Calculated properties

Calculations on interstitial H near the interface of amorphous Hf0.5Zr0.5O2 on amorphous SiO2 (4.5 Å into the amorphous Hf0.5Zr0.5O2 from interface 1, bonded to 1 O at charge +2, bonded to 1 Hf + 1 Zr at charge -2) with HSE06 (remark: one site in one model; this method missed its lab check) yield an isotropic 91Zr hyperfine parameter at the most spin-polarized atom in charge state -2 of 79.0 MHz.